Computed values

r2SCAN+rVV10 run on GeAs2 in Pbam finished: electron mass parallel to the c-axis = 0.12 m_0, effective mass of electrons along the crystallographic a axis = 0.31 m_0, b-axis electron effective mass = 0.34 m_0
r2SCAN+rVV10 run on Ca2ZnSbP in P2_1/m finished: b-axis electron effective mass = 0.47 m_0, electron effective mass m* along a direction tilted 8° from the reciprocal axis a* = 0.69 m_0, effective mass of electrons at an angle of 8° to the crystallographic c axis = 1.2 m_0
r²SCAN run on Ca2TmTaO6 in P2_1/c finished: b-axis electron effective mass = 1.0 m_0, electron m* at 13° relative to the a–b plane normal = 1.1 m_0, m_e* at 13° from a = 1.3 m_0
r²SCAN run on BaFe2Se4 in I4/m finished: conduction-band effective mass parallel to the ab plane = 2.1 m_0, electron mass parallel to the c-axis = 3.0 m_0